First-principles data

## Bi3 S2 Sb1 Se1 Te3 [Cm]
PBE+D3 results
volume: 30.8 Å³/atom

## Cs1 La1 Te3 Zn1 [Cmcm], neutral La vacancy (V_{La}), 36-atom cell, from the pure elements
DFT (r2SCAN) results
remark: doubtful: it includes the strain energy of another functional's geometry
formation energy: 7.59 eV

## wurtzite CdTe [P63mc], (10-10) surface, 4.0 Å film
DFT (r2SCAN) results
ionization potential: 5.56 eV
observed: CdTe (F-43m): ionisation energy 5.8 eV

## zincblende BP [F-43m], neutral B vacancy (V_{B}), 54-atom cell
DFT (PBE) results
mean outward shift of the defect site's first shell of neighbours: 0.013 Å
largest shift of a host atom: 0.013 Å

## face-centered cubic Ru, (110) surface plane, 8.0 Å film
DFT (PBEsol) results
density of states within about 0.2 eV of the Fermi level: 1.199 states/eV per atom

## ordered Sn0.5Ge0.25Si0.25 [P3m1], Sb replacing Sn (Sb_{Sn}) (site 3 of 4), 1 in 16
DFT (PBE) results
density of states within about 0.4 eV of the Fermi level: 0.158 states/eV per atom

## N3 Nb1 Ti2 [P-3m1], (10-10) surface plane, 10.4 Å film
DFT-LDA results
work function: 3.82 eV

## LiZnNbO4 [P4122], neutral Zn vacancy, 28-atom cell
DFT (PBEsol) results
calculated widest gap near the Fermi level: 3.350 eV
calculated gap between filled and empty levels: 0.000 eV

## 4H-SiC [P63mc], B substituting for C (site 1 of 2), under -1.6% of biaxial strain in the (0001) plane, 1 in 16
DFT-LDA results
calculated widest gap near the Fermi level: 1.279 eV
calculated gap between filled and empty levels: 0.000 eV
observed: undoped SiC (4H, P63mc): band gap 3.3 eV (approximate)

## As2 In3 Sb1 [P3m1], (11-20) surface plane, 6.6 Å film
DFT (PBE) results
ionization potential: 4.68 eV

## CuPt-ordered InAs0.5Sb0.5 [R3m], (11-20) surface plane, 8.8 Å film
PBE+D3(BJ) results
electron affinity: 3.86 eV

## Ga1 S1, neutral S on the Ga site (S_{Ga}) in a sheet, 36-atom cell
PBE+D3 results
remark: doubtful
electron affinity: 5.80 eV